First-principles data

La6TeSe2S3 (C2/m) was studied in r2SCAN+rVV10, where its DOS at the Fermi level equals 0.44 per eV per atom.

Within DFT (r2SCAN), Zr8C3Sb2N3 (P-3m1) is found to have a minimum zirconium–carbon bond distance d_min of 2.27 Å, a minimum zirconium–nitrogen bond distance d_min of 2.29 Å and a minimum zirconium–antimony bond distance d_min of 2.99 Å.